Simulation summary

formula	space group	case	method	remark	result
ScZr2Si3	P21/m	-	PBE	-	volumetric mass density 4.83 g cm⁻³; ΔE vs. competing phases 11 meV per atom; E_coh 5.93 eV/atom; total density of states (TDOS) at EF 0.48 per eV per atom
ice IX (water)	-	-	r2SCAN	-	net magnetic moment μ 0.0 μB/atom
K2CoMn2S4	C222	-	r2SCAN+rVV10	-	calculated electronic band gap 0.8 eV
PrPt2B2C	I4/mmm	-	r2SCAN+rVV10	-	E_form -0.7 eV/atom
Na3Mn4Pd8O24	C2/m	-	r2SCAN+U	the magnetic order is undecided	maximum atomic magnetic moment μ_max 3.42 μB; Js 0.33 T; energy by which FM order is favored over the best competing order 0.0 meV per magnetic atom
thallium(I) tetrafluoroborate	F-43m	-	PBE	-	net magnetic moment μ 0.0 μB/atom
VCrH4	R-3m	-	r2SCAN	-	E_form -0.2 eV/atom
LaMo4P12	Im-3	-	PBE	-	E_form -0.3 eV/atom
Sr2Mg2Pd6Pt3Al6	R-3m	-	PBE	-	net magnetic moment μ 0.0 μB/atom
Rb2NaMnCl6	I4/mmm	-	r2SCAN+U+rVV10	-	maximum atomic magnetic moment μ_max 3.76 μB; Js 0.18 T; energy by which FM order is favored over the best competing order 6 meV per magnetic atom
AgCrSe2	Fd-3m	-	r2SCAN	-	volumetric mass density 6.66 g cm⁻³; ΔE vs. competing phases 51 meV per atom; E_coh 3.38 eV/atom
NiMnS4	P21/c	-	r2SCAN	the magnetic order is undecided	maximum atomic magnetic moment μ_max 4.22 μB; Js 0.35 T; Fermi-level spin polarization magnitude 100 %
Zr2Ir2Sn	P4/mbm	-	r2SCAN	-	atomic volume 19 A^3/atom
Y2B3C5	Amm2	-	PBE	-	volumetric mass density 4.45 g cm⁻³; ΔE vs. competing phases 123 meV per atom; E_coh 6.90 eV/atom; total density of states (TDOS) at EF 0.20 per eV per atom
Na2Ag2SnTe4	C2/m	-	r2SCAN	-	volumetric mass density 5.30 g cm⁻³; ΔE vs. competing phases 31 meV per atom; E_coh 2.72 eV/atom
K4MnO3I2	C2/m	-	r2SCAN+rVV10	-	atomic volume 30 A^3/atom
PbFeO2F	Imma	-	r2SCAN	-	volumetric mass density 8.24 g cm⁻³; ΔE vs. competing phases 109 meV per atom; E_coh 4.57 eV/atom
calcium nitride chloride	R-3m	-	AFQMC on cohesion (with the RPA's size correction)	-	E_coh (AFQMC) 4.22 eV/atom; ratio of the correlation contribution to the total cohesive energy 37 %
MgHfN2	R-3m	-	PBE	-	volumetric mass density 8.39 g cm⁻³; ΔE vs. competing phases 11 meV per atom; E_coh 6.02 eV/atom
Na2PdAs2	P21/c	-	r2SCAN+rVV10	-	rigidity modulus 33 GPa; modulus of elasticity in tension 85 GPa
A-type lanthana	-	gap: HSE06	the Bethe-Salpeter equation (on r2SCAN's bands, from HSE06's gap)	-	first bright exciton energy (based on the HSE06 gap) 4.89 eV
Ce3Ni6Al14Ge6	P-3m1	-	r2SCAN	the magnetic order is undecided	net magnetic moment μ 0.0 μB/atom
Ag2HgSnSe4	I222	-	r2SCAN+rVV10	-	rigidity modulus 13 GPa; modulus of elasticity in tension 34 GPa
silver hydrosulfide	P212121	-	r2SCAN	-	E_form -0.1 eV/atom